A15 Mo3Sn (space group Pm-3n), -2% biaxial strain in the (001) plane / r2SCAN+D3(BJ) / volume per atom: 15.9 Å^3/atom